compound  space group  system  theory  remark  ΔEf [eV per atom]
triclinic Bi4Sb2S2Te7  P1  2D form, 1-layer-thick film  LDA  doubtful: it includes the strain energy of another functional's geometry  -0.15
orthorhombic KAlSeTe  I212121  -  HSE06  -  -1.06